* Nb4S3Se5 in P3m1, Cl substituting for Se (site 5 of 5), 1 in 15: PBE+D3(BJ) energy of substitution -0.87 eV
* Hf2ZrTiO8 in Pmm2: GGA-PBE a-axis length 3.965 Å, unit-cell edge length b 3.966 Å, c 10.41 Å
* RuCoSi2 (100) surface in P2_1, monoclinic, thickness t = 13.7 Å: GGA-PBE (remark: doubtful: it includes the strain energy of another functional's geometry) surface energy 2.40 J/m2
* Ga5AlPN2As3 in Pm, monoclinic: GGA-PBEsol Voigt–Reuss–Hill shear modulus 46.70 GPa, aggregate Young's modulus Y (VRH) 119.6 GPa, maximum phonon frequency at Γ (simulation cell) 513.1 1/cm, mixing enthalpy with respect to Pm Ga5AlP3As3 and Pm Ga5AlN3As3 67.33 meV atom⁻¹, ν_VRH 0.281, calculated Vickers hardness (empirical relation) 7.052 GPa